[r2SCAN+D3(BJ)] Na3LiC2O6 [No. 8] (remark: doubtful: it includes the strain energy of another functional's geometry): ΔE_mix vs. C2/m Na2CO3 and C2/m Li2CO3 = 31.43 meV per atom